With PBEsol, quasi-harmonic to first order, we obtain for Ca$_2$Pt$_3$Si$_5$ (space group Ibam, #72) a mean linear thermal expansion from 300 to 1000 K by PBEsol of 10.9 10⁻⁶/K, a mean linear thermal expansion at 300 K by PBEsol of 10.1 10⁻⁶/K, a mean Grüneisen parameter at 300 K by PBEsol of 1.76 and a thermal pressure coefficient at 300 K by PBEsol of 3.91 MPa/K.
With HSE06 with spin-orbit coupling, we obtain for AsAuTl$_2$ (space group Cmcm, #63) a band gap by HSE06 with spin-orbit coupling of 0.00 eV, an inversion energy by HSE06 (negative if inverted) of -0.66 eV and a topological band gap by HSE06 of 0.00 eV.
Calculations on Cs$_2$F$_2$H$_2$Sr (space group Pbam, #55) with r2SCAN+rVV10 yield a formation energy of -1.9 eV per atom.
With Boltzmann equation in PBEsol, we obtain for N$_3$TaZn$_2$ (space group Cmc2$_1$, #36) (temperature: 300, grain: 20) a mean lattice thermal conductivity at 300 K by the Boltzmann equation in PBEsol of 21.79 W/(m K) and a lattice thermal conductivity in PBEsol at 300 K in grains of 20 nm of 5.30 W/(m K).
Calculations on KO$_{12}$PS$_2$Sb$_2$ (space group P$\bar{1}$, #2) with r²SCAN yield a formation energy of -1.8 eV per atom.
With a calculation of effective masses (r2SCAN on HSE06's structure, without spin-orbit coupling), we obtain for BiO$_6$Ra$_2$Sb (space group Fm$\bar{3}$m, #225) a hole mass in the lightest direction of 0.70 mₑ, a hole mass in the heaviest direction of 0.70 mₑ, a holes' distance to the next band at their edge of 1.16 eV, an electrons' least distance to the next band, among the states near their edge of 2.82 eV and a holes' least distance to the next band, among the states near their edge of 1.06 eV.
With r2SCAN+rVV10, we obtain for chalcopyrite zinc silicon arsenide a volume of 21 Å³ per atom.
With r2SCAN+rVV10, we obtain for AgI2Cl (space group Cm) a density of 5.11 g/cm³ and a cohesive energy of 2.11 eV/atom.
Calculations on B$_7$Na$_3$O$_{12}$ (space group P$\bar{1}$, #2) with r²SCAN yield an electronic permittivity of 2.32, a lowest optical vibration of 78 cm⁻¹, a highest vibration at Γ, with the longitudinal shift of 1525 cm⁻¹ and a polar coupling factor 1/ε∞ − 1/ε0 of 0.232.
With r²SCAN, we obtain for CaCu$_5$ (space group P6/mmm, #191) a share of sunlight that a flat surface absorbs of 27 %, a plasmonic quality −ε1/ε2 at 800 nm of 1.72, a reflectance at 800 nm of 83 %, a transmittance of daylight through a film 10 nm thick of 37 %, a contrast of the reflectance between polarisations at 800 nm of 16 points and a ratio of the second-greatest to the greatest of the three principal plasma energies of 0.68.
Calculations on DyPaN2 (space group #166) with r²SCAN yield a volume of 15 Å³ per atom.
With r²SCAN, we obtain for Br$_4$Hg$_2$O$_5$Sb$_4$ (space group C2/c, #15) a volume of 26 Å³ per atom.
With r2SCAN+rVV10, we obtain for NaSn2Br5 (space group C2/c) a static dielectric constant of 41.
Calculations on Al$_5$CuSe$_8$ (space group F$\bar{4}$3m, #216) with r²SCAN yield an electron effective mass of 0.19 electron masses.
With r²SCAN, we obtain for CuGaSc$_2$ (space group P4/mmm, #123) a formation energy of -0.5 eV per atom.
Calculations on Li$_5$NpO$_6$ (space group C2/m, #12) with r²SCAN yield a formation energy of -2.5 eV per atom.
Calculations on La2ScMg (space group Fm-3m) with PBEsol yield a formation energy of 0.0 eV per atom.
With r2SCAN+rVV10, we obtain for FePdAs4 (space group Fdd2) a density of 7.69 g/cm³ and a cohesive energy of 3.85 eV/atom.
With r2SCAN+rVV10, we obtain for Chevrel-phase CuMo$_3$S$_4$ (space group P$\bar{1}$, #2) a magnetic moment of 0.0 μB per atom.
Calculations on BiLi$_2$Sb (space group Fm$\bar{3}$m, #225) with r²SCAN yield a root-mean-square Fermi velocity of 15.79 10⁵ m/s.
With r²SCAN, we obtain for B$_2$Co$_2$FeGd (space group Cmmm, #65) a magnetic moment of 0.9 μB per atom.
Calculations on O$_7$Rb$_2$SrTa$_2$ (space group I4/mmm, #139) with r²SCAN yield a density of 6.74 g/cm³, an energy above competing phases of -51 meV/atom and a cohesive energy of 6.24 eV/atom.
With PBEsol, at 300 K with vibrations, we obtain for BSiY (space group P$\bar{6}$m2, #187) a volume at 300 K with vibrations by PBEsol of 14.84 Å³ per atom.
Calculations on beta-lithium phosphate with r2SCAN+rVV10 yield a static dielectric constant of 5.